{"compound": "near-interface Si dangling bond with three Si back-bonds at SiO2/Si(001) in model 3", "system": "0.8 Å into the Si from interface 2, total charge -1, reaction: Si-H + H in a bond of the channel → bare Si + H2", "method": "r2SCAN", "remark": "one path at one site in one model; the bonds that change differ from those named; the reactants have a lower arrangement; the products have a lower arrangement; only H's modes are counted; the same calculation in HSE06 missed its lab check", "ZPE correction to the forward barrier (H) [eV]": -0.131, "ZPE correction to Ea,fwd with D in place of H [eV]": -0.093, "zero-point vibrational energy correction to the reverse activation barrier, ordinary hydrogen (¹H) [eV]": -0.096, "zero-point energy correction to the reverse barrier for deuterium [eV]": -0.068, "zero-point energy contribution to ΔE of reaction, with hydrogen [eV]": -0.035, "ΔE_ZPE (reaction, D) [eV]": -0.025}
{"compound": "glassy InGaZnO4", "system": "O vacancy holding one H (charge 0; as H on metal; the missing O was bonded to 2 Ga and 1 Zn; nearest metals Zn at 1.8 Å, Ga at 1.9 Å, Ga at 1.9 Å, Zn at 3.2 Å and In at 3.3 Å)", "method": "HSE06 on r2SCAN geometries", "remark": "not checked against measurements; a learned potential made the glass; it may ionize in a larger cell; this form is never the stable one in HSE06", "overall ESR hyperfine broadening from In, Ga and H nuclei (standard deviation σ) [mT]": 133.5, "overall ESR hyperfine broadening from In, Ga and H nuclei (standard deviation σ, single dominant nucleus excluded) [mT]": 24.0, "spin delocalization (participation ratio, fraction of the ~170-atom cell)": 0.024}
{"compound": "anatase-type TiO2 with Ti-site co-doping by 1 Dy and 1 Ta per 8 formula units", "system": "lowest arrangement found, stress-free, space group P1", "method": "r2SCAN+rVV10", "remark": "not checked against measurements", "smallest unit-cell parameter [Å]": 3.784, "intermediate lattice parameter [Å]": 3.844, "longest cell parameter [Å]": 10.100, "V per formula unit [Å^3]": 36.73, "greatest distance of any atom from its ideal site [Å]": 0.55}
{"compound": "Si3N4(0001) (β phase, NH2: 6.0 nm⁻², NH: 6.0 nm⁻²)", "system": "O atom (in a molecule with no bond to the surface; bonded to C; accepting an H bond from N) of intact adsorbed HCOOH, coverage 0.67 per nm²", "method": "r2SCAN ΔSCF on r2SCAN+rVV10 geometries", "remark": "not checked against measurements", "O 1s BE shift (reference: O attached to C in HCOOH vapor) [eV]": -2.59, "initial-state component of the O 1s binding energy shift with respect to O bound to C in gaseous HCOOH [eV]": -1.20, "O 1s core-level shift minus its initial-state part, relative to O bonded to C in gas-phase HCOOH [eV]": -1.39}
{"compound": "amorphous In-Ga-Zn oxide (In:Ga:Zn = 2:1:1)", "system": "In atom (bonded to 5 O; 3.69 Å from the defect) at an O vacancy (charge +2; the missing O was bonded to 3 In; nearest metals In at 2.2 Å, In at 2.5 Å, Ga at 2.7 Å, Zn at 2.7 Å and Zn at 2.8 Å)", "method": "r2SCAN", "remark": "not checked against measurements; a learned potential made the glass; includes a lasting rearrangement of the glass; without the cell's charged background, about 0.2 eV higher per unit of positive charge; with the core hole its sign may differ", "initial-state ΔBE(In 1s) vs. the In mean in the defect-free film [eV]": 0.53, "initial-state ΔBE(In 1s) vs. the same atom without the defect [eV]": 0.23}
{"compound": "the gas-phase dissociative ionization e⁻ + SiF(NH2)2 → Si(NH2)2⁺ + F + 2 e⁻", "method": "r2SCAN-D4//ωB97X-D3(BJ)", "remark": "not checked against measurements", "thermochemical onset at 0 K [eV]": 12.75}
{"compound": "free pair of neutral rubidium and antimony atoms", "system": "lowest electronic state found, spin-unrestricted", "method": "scalar-relativistic r2SCAN", "⟨S²⟩ at 0.3 Å": 6.04, "⟨S²⟩ at 0.35 Å": 6.02, "⟨S²⟩ at 0.4 Å": 2.00, "⟨S²⟩ at 0.45 Å": 6.01, "⟨S²⟩ at 0.5 Å": 6.01, "⟨S²⟩ at 0.6 Å": 6.01}
{"compound": "the gas-phase protolysis MoCl5 + HN(CH3)2 → Mo(N(CH3)2)Cl4 + HCl", "method": "ωB97X-D3(BJ)", "d(Mo-Cl) for the reacting bond of reactant 1 [Å]": 2.28, "Mayer bond order of the reacting Mo-Cl bond in the first reactant": 1.13, "Mo Hirshfeld charge (first reactant) [e]": 0.65, "second reactant's reacting H–N bond length [Å]": 1.01, "Mayer bond order in reactant 2 of the H–N bond involved in the reaction": 0.98}
{"compound": "3-atom Co cluster on CH3-terminated Si(111), with one CH3 per top-layer Si atom", "system": "lowest form found, unreacted with the surface", "method": "PBEsol", "remark": "the same calculation in r2SCAN+rVV10 missed its lab check; may include a change of the surface itself; an atom lies within the surface; the flat form isn't level", "ΔE per atom relative to bulk metal [eV]": 1.12, "cohesive energy per atom of the adsorbed cluster, including its bonding to the surface, vs. free atoms (positive = bound) [eV]": 4.70}
{"compound": "low-cristobalite SiO2(101) carrying 4.9 single silanol (≡Si–OH) sites per nm²", "system": "etch step (*O)3Ti(OH) + HF(g) + H2O(g) → (*O)3TiF + H2O(g) + H2O(g) (HF replacing OH, with H2O as the proton's relay; Ti in place of the reacting Si atom), 1.63 nm² cell", "method": "HSE06-D3(BJ)//r2SCAN+rVV10 with a CCSD(T) cluster correction", "remark": "r2SCAN+rVV10 missed its lab check on barriers; a barrierless path may exist; a higher saddle may lie on the way; the saddle covers only a later part of the step", "activation energy Ea referenced to the path's starting point [eV]": 0.12, "TS energy relative to isolated reactants [eV]": -1.49, "overall barrier height (greatest energy of any state above any preceding one, desorption steps included) [eV]": 1.30}
{"compound": "indium gallium oxide (amorphous, 3 In per 1 Ga)", "system": "O atom (bonded to 3 In and 1 Ga at 1.86 to 2.53 Å), defect-free, quenched sample 4", "method": "LAK on r2SCAN geometries", "remark": "such values missed their lab check; a learned potential made the glass", "¹⁷O quadrupolar coupling constant C_Q [MHz]": 1.60}
{"compound": "silicon-doped tetragonal-phase HfO2 (P42/nmc), doping level 6.25% of cation sites", "system": "clamped to the polar phase's (111) plane at +3% biaxial strain, in its own lowest orientation, one quasi-random Hf30Si2O64 cell", "method": "r2SCAN+rVV10", "remark": "the tetragonal cell is distorted, and is tetragonal only on average", "mean net Bader charge of Si [e]": 3.31, "mean net Bader charge of Hf [e]": 2.73, "mean net Bader charge of O [e]": -1.39}
{"compound": "4-formula-unit SrTiO3 perovskite supercell with 3 Ba substituted for Sr", "system": "lowest arrangement found, (111) film clamped to the lattice of SrRuO3, space group Pm", "method": "r2SCAN+rVV10", "remark": "not checked against measurements; for one orientation of the dopants", "average Ba bond length [Å]": 2.793, "shortest Ba bond length [Å]": 2.752, "effective co-ordination number of barium": 11.9, "maximum displacement d_max of Ba from its ideal site [Å]": 0.07, "average Sr bond length [Å]": 2.757, "shortest Sr bond length [Å]": 2.701}
{"compound": "AlN(0001), with NH2 on three in four of the top Al atoms and NH3 on the rest, carrying the product of Ru(tmm)(CO)3 → Ru(tmm)(CO)2* + CO", "system": "reaction Ru(tmm)(CO)2* + H2 → Ru(tmm)(CO)2(H2) (which leaves the surface), 1.00 nm² cell", "method": "rev-vdW-DF2//r2SCAN+rVV10", "remark": "not checked against measurements; the polar slab has an unscreened field; the precursor's own reaction is doubtful", "activation energy from the adsorbed state [eV]": 0.77, "ETS relative to the separated reactants [eV]": 0.69, "reaction energy before product desorption, relative to the separated reactants [eV]": -0.04, "reaction energy between isolated reactants and isolated products [eV]": 0.40, "desorption energy E_des of the gas-phase product [eV]": 0.43}
{"compound": "rhombohedral BaTiO3", "space_group": "R3m, rhombohedral", "system": "chromium replacing barium (CrBa)", "method": "HSE06", "remark": "less sure for a partly filled d or f shell; the host's gap is unsure; this method missed its lab check", "(3+/+) level relative to the valence band maximum [eV]": 1.46, "(3+/+) level's depth below the conduction band minimum [eV]": 2.83, "(+/0) level relative to the valence band maximum [eV]": 2.71, "(+/0) level's depth below the conduction band minimum [eV]": 1.58}
{"compound": "Ti-Pt compound TiPt8", "space_group": "I4/mmm, tetragonal", "system": "r2SCAN structure", "method": "LAK", "Sharvin conductance per unit area through the (001) plane [×10¹⁵ S/m²]": 1.02, "Sharvin conductance per unit area through the (100) plane [×10¹⁵ S/m²]": 0.949, "Sharvin conductance per unit area through the (110) plane [×10¹⁵ S/m²]": 0.939, "Sharvin conductance per unit area through the (101) plane [×10¹⁵ S/m²]": 1.02, "Sharvin conductance per unit area through the (111) plane [×10¹⁵ S/m²]": 1.01}
{"compound": "H2 as a molecular interstitial in an amorphous oxide with cation composition In:Ga = 1:1", "system": "mean over sites beside voids", "method": "HSE06 (relaxed in HSE06) + transition-state theory with r2SCAN prefactors", "remark": "a learned potential made the glass; not checked against measurements", "decimal logarithm of the per-second rate of the lowest-barrier step from H2 to a metal-bonded H plus a hydroxyl group at 100 °C, charge 0": 5.0, "decimal logarithm of the per-second rate of the lowest-barrier step from H2 to a metal-bonded H plus a hydroxyl group at 250 °C, charge 0": 7.0, "decimal logarithm of the per-second rate of the lowest-barrier step from H2 to a metal-bonded H plus a hydroxyl group at 400 °C, charge 0": 8.1}
{"compound": "the gas-phase reaction GeH3I → GeH3 + I", "method": "r2SCAN-D4//PBE0-D3(BJ)", "ΔH_diss(298 K) of the bond [kJ mol⁻¹]": 268.0}
{"compound": "uncharged aqueous species [Pb(HO2)(H2O2)(OH)]", "system": "distorted trigonal pyramidal, singlet, ligand bound by 1 O and 1 OH, protonated at O ×2 and coordinated O; ligand, in any protonation state: peroxide", "method": "ωB97M-V/SMD//B3LYP-D4 with no outer waters", "E(HOMO) [eV]": -9.115, "E_LUMO (possibly a diffuse state) [eV]": 0.469, "solvation free energy (continuum model) [kJ mol⁻¹]": -165.8, "total dipole moment [D]": 12.36}
{"compound": "indium zinc oxide (amorphous, 1 In per 1 Zn)", "system": "In atom (bonded to 6 O at 2.09 to 2.32 Å), defect-free, quenched sample 4", "method": "r2SCAN with semicore states", "remark": "such values missed their lab check, which had only other elements; a learned potential made the glass", "¹¹⁵In C_Q [MHz]": -136}
{"compound": "LaCl(OH)(H2O)7⁺ (aq)", "system": "capped square antiprismatic, singlet", "method": "ωB97M-V/SMD//B3LYP-D4 with no outer waters", "WBI of the La-Cl bond": 0.42, "WBI of the La–O(hydroxide) bond": 0.43, "lowest Wiberg index between lanthanum and an aqua ligand": 0.17, "largest La–water Wiberg bond order": 0.25}
{"compound": "pristine Ru(0001)", "system": "pentakis(dimethylamido)tantalum adsorbed on a full inhibitor layer of bis(dimethylamino)dimethylsilane (bound by SiMe2(NMe2)2 → SiC6H17N2* + ½ H2; 1.9 per nm²), less one molecule per cell,, 1.57 nm² cell", "method": "rev-vdW-DF2//r2SCAN+rVV10", "remark": "not checked against measurements", "molecular ΔE_ads (negative for binding) [eV]": -1.04}
{"compound": "the reaction Cu(acac)2* → Cu(CH3C(O)CHC(CH2)O)(acac)* + H* on Al-terminated θ-CuAl2(001) precovered with 5.5 C2H5 per nm²", "system": "1.83 nm² cell, acac: acetylacetonate", "method": "r2SCAN+rVV10//rev-vdW-DF2", "remark": "the same calculation in rev-vdW-DF2 missed its lab check on clean surfaces' barriers; the surface itself rearranges; the layer rearranges into a higher form than its reference, and a lower one may exist; it binds differently on the clean surface", "transition-state destabilization relative to the clean surface, both energies referenced to the gas (positive = less stable) [eV]": 3.63}
{"compound": "gas-phase dissociative ionization e⁻ + Fe(C4H6) → Fe + 1,3-C4H6⁺ + 2 e⁻", "system": "ligand: butadiene", "method": "r2SCAN-D4//ωB97X-D3(BJ)", "remark": "not checked against measurements", "thermochemical onset at 0 K [eV]": 10.21}